HCHO adsorbed on Al-terminated NiAl(100) / rev-vdW-DF2 (remark: this method missed its lab check) / adsorption energy (negative if bound): -2.72 eV / formation energy (against CH4(g), H2O(g) and H2(g)): -0.39 eV
Zn/Hf co-substituted AlN in the layered hexagonal phase, kept flat, with cation-site fractions of 8.33% and 8.33%, respectively, pinned to the wurtzite polymorph's (0001) surface mesh, biaxial in-plane strain of -2%, cation disorder from a single Al₄₀Zn₄Hf₄N₄₈ SQS / HSE06 on r2SCAN+rVV10 geometries (remark: not checked against measurements) / energy relative to the wurtzite film: 505.4 meV per formula unit
monolayer MoS₂ with one in 16 top-layer S atoms missing, etch step XeF2(g) → F (held as an anion, near the surface but with no covalent bond to it) + F (on 3 Mo) + Xe (near the surface, with no covalent bond to it) (XeF2 breaking its Xe-F bond), supercell cross-section 1.40 nm² / r2SCAN+rVV10 (remark: not checked against measurements; no saddle was found) / activation barrier (from the start of the path): 0.00 eV
polar orthorhombic (Pca21) ZrO2 with N on 3.12% of the anion sites and compensating vacancies on 1.56% of the O sites, clamped to the polar phase's (001) plane at +2% biaxial strain, in its own lowest orientation, Zr32O61N2 cell / GGA-PBEsol (remark: not checked against measurements) / energy relative to the polar Pca21 film: -14.0 meV per formula unit
single Pd adatom at a densely packed step edge of Mo(110) / r2SCAN+rVV10 (remark: the slab's magnetism may be an artefact) / distance to the nearest Mo atom (at the step's foot): 2.58 Å / Bader charge (at the step's foot): -0.63 e / magnitude of its Hirshfeld spin moment (at the step's foot): 0.00 μB
PdSi in Pnma, isolated 0.61 nm thick (001) slab, atomic layers: 8, termination: Si on Pd (both surfaces), as-cut outer layer spacing: 0.73 Å / r²SCAN (remark: not checked against measurements) / excess energy over the bulk crystal (0 K): 0.501 eV/atom / excess energy per nominal surface area (0 K): 1.66 J/m²
Si(100)-2×1 fully terminated by H–Si–Si–H dimers, reaction Si-H* + InMe2(dmp) → Si-InMe(dmp)* + CH4 (ligand exchange on a hydrogen-ended surface; dmp = 3-dimethylaminopropyl), slab area 1.18 nm² per cell / r2SCAN+rVV10 / length of the new In-Si bond in the product: 2.62 Å
GaAs, C interstitial defect (Cᵢ), M_tot = 2 μ_B at q = 0, M_tot = 1 μ_B at q = -1 / HSE06 (remark: the spin is unsure; such energies were too low in their lab check) / vertical photoionization energy (electron release from charge -1): 0.70 eV / vertical emission energy if radiative (hole capture at charge -1): 0.65 eV
HfZrO₄ in Pc, Si–O defect pair (Si_Hf–Oᵢ), polar orthorhombic phase, Hf and Zr in alternate (001) planes, charge +1, spin 1/2, about C1 symmetry, nucleus: Zr with 7 O at 2.03 to 2.31 Å, 2.91 Å from the atom with the most spin / HSE06 (remark: this charge is never the stable one; the isotropic part lacks core polarization) / axial ⁹¹Zr hyperfine coupling b (A∥ = a + 2b): -1.79 MHz
first transition state in the aqueous cleavage of the Si-C bond of Si(OH)3-CF3 (a cluster model of a low-k film, as made or after a plasma) by F⁻, 3 further explicit waters, etchant at 1 mol/L, associative path; at this point: Si-F forms / ωB97M-V/SMD//B3LYP-D4 / Si-C Wiberg bond order (bond to the leaving group): 0.65 / intrinsic atomic orbital charge on the central Si: 1.75 e / intrinsic atomic orbital charge on the leaving C: 0.56 e / Si-F Wiberg bond order (forming bond): 0.18
CH₃CH₂OH* dissociation to CH₃CH₂O* and H* on Ir(111) with 1.9 preadsorbed methylcyclopentadienyl groups per nm², cell cross-section 1.61 nm^2 / optB88-vdW//rev-vdW-DF2 (remark: the same calculation in rev-vdW-DF2 missed its lab check on clean surfaces' barriers; any barrier to entering the layer is left out) / energy of the transition state relative to the gas-phase reactant: -0.08 eV
shorted MIM capacitor with a monoclinic (P21/c) Hf₀.₅Zr₀.₅O₂(001) dielectric and Ir(110) electrodes, 8 cation planes thick, ordered alloy, clamped to the polar phase's lattice, twofold axis a along the polar phase's long axis, fcc Ir strained to fit the film, abrupt single-domain model / LDA on r2SCAN+rVV10 geometries (remark: not checked against measurements) / out-of-plane electric field in the film (magnitude): 0.0 MV/cm
adsorbate-free Cu(111), reaction NMe2* → NMe* + CH3* (ligand's decomposition on a metal; following HNMe2 → NMe2* + H), periodic surface cell, 0.88 nm² / rev-vdW-DF2//r2SCAN+rVV10 (remark: not checked against measurements) / activation barrier: 1.74 eV / reverse barrier: 1.28 eV
Ni in Fm3̄m, [011]-oriented step edge on the (100) face, vicinal model: unreconstructed (3 1̄ 1), single-height steps, terrace width = 3.7 Å / GGA-PBEsol (remark: the same calculation in r2SCAN+rVV10 missed its lab check) / step formation energy per period: 217 meV / step formation energy per length: 88.6 meV/Å
amorphous mixed oxide of indium, gallium and zinc in the atomic proportions 3:1:2, O atom (bonded to 3 In and 1 Ga; 2.76 Å from the defect) at an O vacancy (charge +2; the missing O was bonded to 1 In, 1 Ga and 1 Zn; nearest metals Zn at 1.8 Å, Ga at 2.0 Å, In at 2.6 Å, In at 3.3 Å and In at 3.4 Å) / HSE06 on r2SCAN geometries (remark: such values missed their lab check; a learned potential made the glass; the structure isn't a minimum in HSE06) / quadrupole coupling C_Q of ¹⁷O: 3.55 MHz
4H-SiC(0001), with one H on each top Si atom, etch step (*C)3Si• + CH3F(g) → (*C)3SiF + CH3(g) (the dangling bond taking F from CH3F), 0.98 nm² cell / HSE06-D3(BJ)//r2SCAN+rVV10 (remark: on the hexagonally stacked one of this polytype's two terraces) / calculated gap of the thin slab with its surface states (before the step): 2.21 eV / highest occupied level of the slab (before the step, relative to vacuum): -5.63 eV / lowest unoccupied level of the slab (before the step, relative to vacuum): -3.42 eV / calculated gap of the thin slab with its surface states (at the transition state): 0.99 eV / calculated gap of the thin slab with its surface states (after the step, with any gaseous product gone): 3.42 eV / highest occupied level of the slab (after the step, with any gaseous product gone, relative to vacuum): -6.71 eV
sinoite (Si₂N₂O), F-for-O substitution (F_O), spin magnetic moments of 1 and 0 μB in charge states 0 and -1, respectively, metastable in charge state -1 / r²SCAN (remark: one charge is never the lowest (negative U); such values missed their lab check) / emission width at 0 K (hole capture at charge -1): 0.64 eV
amorphous SiO₂ surface with 4.1 OH groups per nm², band of the Si-O stretch of O bonded to Mo and Si (mixed with the symmetric Mo-O stretch of O bonded to Mo and Si; the higher in wavenumber of 2 such; one mode per cell) at the reacting site before the step O-H* + (O)2MoCl3* → (O)3MoCl2* + HCl (earlier: MoCl5 binds at O-H and loses Cl as HCl, then the grafted group loses Cl as HCl to another O-H), supercell cross-section 1.5 nm² / r2SCAN+rVV10 (remark: not checked against measurements; one small patch, and a learned potential made the glass; noisy force constants) / infrared intensity (per cell, field normal to the surface): 270 km/mol
zincblende ZnS, S-on-Zn antisite defect (S_Zn), M_tot = 1 μ_B at q = +1, M_tot = 0 μ_B at q = 0 / HISS (remark: such values missed their lab check) / relaxation energy (charge +1, from the geometry of charge 0): 0.62 eV / Huang Rhys factor (charge +1, from the geometry of charge 0): 39 / effective phonon energy (charge +1, along the +1/0 configuration coordinate): 14 meV / relaxation energy (charge 0, from the geometry of charge +1): 0.66 eV / Huang Rhys factor (charge 0, from the geometry of charge +1): 31 / effective phonon energy (charge 0, along the +1/0 configuration coordinate): 20 meV
ZnTe, Fe-for-Zn substitution (Fe_Zn), charge-neutral, N↑ − N↓ = 4 / r²SCAN / distance from Fe to Te (the 4 nearest Te): 2.64 Å / stretching force constant between Fe and Te (the 4 nearest Te): 4.1 eV/Å²
a-In-Zn-O (cation ratio In:Zn = 1:2), O atom (of a hydroxyl; neighbours Zn at 2.05 Å (which has 4 O), Zn at 2.12 Å (4 O), In at 2.25 Å (6 O); H at 0.971 Å; 0.97 Å from the defect) at interstitial H (charge +1; as a hydroxyl; nearest metals Zn at 2.4 Å, Zn at 2.5 Å, In at 2.7 Å, In at 2.7 Å and Zn at 3.0 Å) / r2SCAN with a full core hole (remark: such values missed their lab check; a learned potential made the glass) / shift of the onset of the O K-edge absorption (relative to the same atom without the defect): 2.13 eV / shift of the centroid of the O K-edge absorption (relative to the same atom without the defect): 0.82 eV
ZnInGaO₄ in R3m, Fe-for-Zn substitution (Fe_Zn), ordered structure, charge state +1, 5 unpaired electrons, free-carrier scattering neglected, defect concentration 1 × 10²⁰ cm⁻³ / PBEsol (partly with r2SCAN force constants) + T-matrix and Boltzmann transport (remark: the same calculation in r2SCAN missed its lab check on dopants that give free carriers; the defect's scattering is probably a little low; leaves out scattering by the defect's spin or reorientation; the real, disordered material conducts heat much less well) / lattice thermal conductivity at 300 K (along c): 16.3 W/(m K)
ZrSiO₄ in I4₁/amd, H–H defect pair (Hᵢ–Hᵢ), charge -1, spin 1/2, about C1 symmetry, nucleus: H with 1 H at 0.74 Å and 1 Zr at 2.29 Å, part of the defect, 2.74 Å from the atom with the most spin / HSE06 (remark: this charge is never the stable one) / isotropic ¹H hyperfine coupling a: 19.0 MHz / axial ¹H hyperfine coupling b (A∥ = a + 2b): -3.68 MHz / net spin on the atom (in its Voronoi cell): 0.030 electrons / net s spin on the atom (in its PAW sphere): 0.005 electrons
Σ7(321)[1̄11] symmetric tilt GB of CsCl-type RuAl with P replacing Ru, solute coverage of 1.0 nm⁻² / RPBE (remark: not checked against measurements) / segregation energy from the same sort of site in bulk RuAl (negative if bound) (most stable site): -1.22 eV
clean Ru(0001) surface after addition of 1.3 S/nm², recoil ejection of S from the surface, 6.482 eV primary knock-on atom S in the topmost position, 3 S–Ru bonds to the slab, directed along the normal toward vacuum, 0.76 nm² cell, 0 K, one simulation / r2SCAN molecular dynamics / magnetic moment within the S's atomic spheres (at 8.76 fs): 0.00 μB / magnetic moment within the S's atomic spheres (at 19.39 fs): 0.00 μB / magnetic moment within the S's atomic spheres (at 33.94 fs): 0.69 μB / magnetic moment within the S's atomic spheres (at 51.18 fs): 0.85 μB / magnetic moment within the S's atomic spheres (at 80.8 fs): 1.02 μB
OsSi in Pm-3m, free-standing 0.83 nm thick (110) film, 4 atomic layers, 300 K, current along [001] / RPBE on rescaled r2SCAN geometries (remark: not checked against measurements) / ballistic conductance per width: 8.12 G₀/nm / ballistic conductance per cross-sectional area: 0.749 ×10¹⁵ S/m² / ratio to the bulk's ballistic conductance per area: 1.64 / ratio to the bulk's conductivity (at the same constant relaxation time): 0.959
clean rutile SnO₂(110), ordered monolayer of the thiol C12H23F3S (R-SH → RS* + H*, R = 12,12,12-trifluorododecyl, H* on a surface anion), surface density 4.66 molecules per nm², 2 in each cell / rev-vdW-DF2 (remark: this kind of calculation missed its lab check; sensitive to the slab's thickness; such changes were mostly too negative; may be far off, as the layer closes the slab's gap) / change in work function on coating (the step in the vacuum level, with no band bending): -0.67 eV
InAl₃As₄ in P4̄3m, W interstitial defect (Wᵢ), ordered phase of the alloy, optimal growth conditions for incorporation, W chemical potential 0 eV relative to its elemental reference / r2SCAN with HSE06 band edges (remark: a lower state may be missing; the defect may not keep this charge in a larger cell; not checked against measurements) / formation energy with Fermi level at valence band top (charge -1): 7.26 eV
reaction Co(iPr-amd)2* → Co(CH3CH(CH3)NC(CH3)NC(CH3)CH3)(iPr-amd)* + H* on Co/Si-terminated CoSi(100) precovered with 2.6 CH3 per nm², 1.56 nm² cell, iPr-amd: N,N'-diisopropylacetamidinate / rev-vdW-DF2 (remark: this method missed its lab check on clean surfaces' barriers; a bond is so stretched that an adsorbate may be little more than its pieces; the barrier may be far too high, as the path may not begin at the reactant's lowest pose) / activation barrier from the adsorbed reactant: 1.00 eV
InAl₇N₈ in Cm, Ce-for-Al substitution (Ce_Al), ordered alloy, Wyckoff position 2a, coordinated by 4 N at an average distance of 1.91 Å, chemical potentials referenced to the elemental phases / HSE06 (remark: a hybrid suits this metal reservoir poorly; not checked against measurements) / formation energy with Fermi level in mid gap: 1.37 eV / most stable charge with Fermi level in mid gap: 0.00 e / formation energy with Fermi level at valence band top (charge +1): -0.88 eV / formation energy with Fermi level at valence band top (charge 0): 1.37 eV
the reaction TaF5* + Al* → TaF4* + AlF* on Al-terminated Al3Ta(110) precovered with 17.2 Al per nm², 1.4 nm² cell / harmonic transition-state theory on optB88-vdW//rev-vdW-DF2 (remark: the same calculation in rev-vdW-DF2 missed its lab check on clean surfaces' barriers; the barrier may be too low, as DFT didn't follow the whole path; a lower minimum lies just before the saddle; DFT didn't follow the whole path; may be too fast, as any rise to the separated fragments isn't counted) / log10 of the forward rate constant in s⁻¹ (200 °C, per site at unit coverages): 8.8 / log10 of the forward rate constant in s⁻¹ (300 °C, per site at unit coverages): 9.3 / log10 of the forward rate constant in s⁻¹ (400 °C, per site at unit coverages): 9.7
galena (PbS) in Fm3̄m, Ag-for-Pb substitution (Ag_Pb) / DD-RSH-CAM (remark: this method missed its lab check) / highest stable charge: 0.00 e / lowest stable charge: -1 e